Simulation summary

With DFT-PBE, we obtain for ordered Hf₀.₅Ti₀.₅N [Pmmn] (+1.2% shear deformation between [010] and [001]) a mean nearest-neighbour distance of 2.176 angstrom, a min. N–1NN distance of 2.152 angstrom and a maximum first-shell bond length around nitrogen of 2.247 angstrom.